* C₃Si (P4̄m2): PBEsol highest Γ-point phonon frequency of the simulation cell 1064 1/cm